Computed values

| compound | system | method | remark | result |
|---|---|---|---|---|
| Si(100)(2×1)-H, one H atop each dimer atom | etch step (*Ge)2(*SiH)SiF + HF(g) → (*Ge)(*SiH)SiF2 + *GeH (HF breaking the Si-Ge back bond; Ge in place of two of the site's Si neighbours), 1.18 nm² supercell | ωB97M-V//r2SCAN+rVV10 with a CCSD(T) cluster correction | not checked against measurements | E_ads before reaction (negative = bound) -0.33 eV; ΔE_rxn (separated reactants → product) -0.64 eV |
| hydroxylated α-cristobalite SiO₂(101) with 4.9 single silanols per nm² | reaction O-AlCl2* + H → O-AlCl* + HCl (ligand's removal by a hydrogen atom; following O-H* + AlCl3 → O-AlCl2* + HCl; the grafted Al is bonded to one O and one OH of the surface), 1.63 nm² supercell | rev-vdW-DF2//r2SCAN+rVV10 | not checked against measurements | E_ads before reaction (negative = bound) -0.09 eV; net reaction energy including product desorption, from separated reactants to separated products 0.64 eV; reaction energy excluding product desorption (separated reactants to adsorbed products) 0.28 eV; energy cost of desorbing the gaseous product from the surface 0.36 eV |